| formula | symmetry | method | area-weighted surface energy of the Wulff shape (MLIP-relaxed slabs, no DFT relaxation) [J m-2] | area fraction of the dominant facet family in the Wulff shape (MLIP-relaxed slabs, no DFT relaxation) [%] | flatness of the Wulff construction from slabs optimized with a machine-learned interatomic potential and not with DFT | elongation of the equilibrium crystal shape from slabs relaxed with a machine-learned potential rather than DFT | Wulff shape sphericity (MLIP-relaxed slabs, no DFT relaxation) |
|---|---|---|---|---|---|---|---|
| trigonal lead metaantimonate | P3̄1m, no. 162 | a learned potential, on slabs that it relaxed and DFT didn't | 0.89 | 33 | 2.04 | 1 | 0.88 |